1. hexagonal CaPt6B2 (P6/mmm), at 3 GPa: r2SCAN+SOC electronic DOS in a window of about ±0.2 eV centered on the Fermi energy 0.288 states/eV per atom
2. rhombohedral Co4Ga3Al (R-3m), at 6 GPa: optB86b-vdW electronic DOS in a window of about ±0.2 eV centered on the Fermi energy 0.621 states/eV per atom
3. tetragonal TiWMn (I4mm), -1% biaxial strain in the (110) plane: r²SCAN electronic DOS in a window of about ±0.2 eV centered on the Fermi energy 0.401 states/eV per atom, average Fermi velocity 5.600 10⁵ m/s, strain-induced change in total energy 3.523 meV per atom, mean in-plane stress σ∥ (positive = tensile) -3.900 GPa
4. orthorhombic Lu5BiSe4 (Immm): GGA-PBEsol electronic DOS in a window of about ±0.2 eV centered on the Fermi energy 0.422 states/eV per atom
5. trigonal Zr3CrIn2C2 (P3m1): WC electronic DOS in a window of about ±0.2 eV centered on the Fermi energy 0.362 states/eV per atom, spin polarisation in the vicinity of the Fermi level 22.59 %, largest local magnetic moment (spin contribution) 1.990 Bohr magnetons
6. tetragonal La2Ru2GaSi (P4mm), on the lattice of La2Ru2SnSi: revTPSS electronic DOS in a window of about ±0.2 eV centered on the Fermi energy 0.850 states/eV per atom
7. La5YSe4 (I4/m): vdW-DF-C09 electronic DOS in a window of about ±0.2 eV centered on the Fermi energy 1.040 states/eV per atom
8. rhombohedral MgSc4Ag2Zn (R-3m): r2SCAN+D3(BJ) electronic DOS in a window of about ±0.2 eV centered on the Fermi energy 0.803 states/eV per atom